Computed values

When Al3Co2Fe in P4/mmm is calculated with r2SCAN meta-GGA, the magnetic moment per atom is 0.07 Bohr magnetons per atom.
We ran r2SCAN meta-GGA on In9ScCa2 in I4/mmm (on the lattice of Ca2LaIn9) and found that its computed energy band gap is 0.00 eV.
We ran r2SCAN meta-GGA on NiIr3La2P4 in P-4m2 (+3.6% shear strain between [110] and [001]) (remark: doubtful: the cells may differ in a second way, such as a distortion that only some of them made, so their differences needn't come from the stated change) and found that its average nearest-neighbor distance ⟨dNN⟩ is 2.509 Å, its minimum distance from P to its nearest neighbors is 2.341 Å and its distance from phosphorus to the furthest atom in its first coordination sphere is 2.549 Å.
We ran DFT-LDA on NiV in P4/mmm (remark: without LO-TO splitting) and found that its ω_max(Γ) is 292 1/cm.
We ran MACE-MPA-0 (machine-learned potential) on Ni7Pd2Fe2Mn in Pmm2 (+3% biaxial strain in the (001) plane) and found that its elastic strain energy is 13.57 meV/atom and its mean in-plane stress σ∥ (positive = tensile) is 5.407 GPa.
We ran PET-OMat-S (machine-learned potential) on Ag2Au8VNb in P4/mmm and found that its wavenumber of the lowest-lying optical phonon at the Brillouin zone centre (negative if imaginary) is 18.46 1/cm.
When AgTbLa2 in Imm2 is calculated with MACE-MPA-0 (machine-learned potential) (remark: not the ground state), the wavenumber of the lowest-lying optical phonon at the Brillouin zone centre (negative if imaginary) is 12.14 1/cm.
We ran r2SCAN meta-GGA on Zn2Mg in C2/c (+1.5% biaxial strain in the (001) plane) and found that its near-Fermi-level density of states (DOS, window half-width ≈ 0.2 eV) is 0.251 states/eV per atom.